EtCOOH adsorbed on bare Rh(111), non-dissociative adsorption, θ = 1.01 nm⁻² | r²SCAN+rVV10 | shortest bond from adsorbate O to surface Rh 2.11 Å | largest change in C-O bond length on adsorption -0.046 Å | largest change in O-H bond length on adsorption 0.036 Å